Simulation summary

r²SCAN gives Fe6Ge2C (P4/mmm) an orbital-resolved DOS at EF for Fe 3d (eV⁻¹ per Fe atom) of 0.56, an orbital-resolved DOS at EF for Ge 4s (eV⁻¹ per Ge atom) of 0.040, an orbital-resolved DOS at EF for Ge 4p (eV⁻¹ per Ge atom) of 0.18 and an orbital-resolved DOS at EF for C 2p (eV⁻¹ per C atom) of 0.10.